Calculated properties

Task: estimate the r2SCAN result for a neutral Al antisite on the P site in ordered AlAs0.25P0.75 (P-43m) (32 atoms per supercell) (remark: doubtful).
Answer: net spin moment of the cell 2 μB

Task: estimate the LDA result for a (110) surface slab of HgS (mercury sulfide) (thickness ~12 Å, Te replacing the outermost S atoms).
Answer: work function 4.9 eV

Q: What does LDA give for InGa2P2As (Cm)?
A: The theoretical band gap is 0.7 eV.

Q: What does PBE+rVV10L give for a two-dimensional crystal of Pt2PBr (R3m) (number of layers: 2) (remark: doubtful)?
A: The ionization energy is 5.6 eV.